Calculated properties

With r2SCAN, we obtain for Li2TcF6 [#136] a shear modulus of 30 GPa and a Young's modulus of 76.5 GPa.
With r2SCAN, we obtain for Fe2Co2Al7 [#12] a shear modulus of 90 GPa and a Young's modulus of 222 GPa.
With r2SCAN, we obtain for GaSiTe [#166] a shear modulus of 18 GPa and a Young's modulus of 44 GPa.
Calculations on Hf2ZrN [#65] with r2SCAN yield a shear modulus of 81 GPa and a Young's modulus of 205 GPa.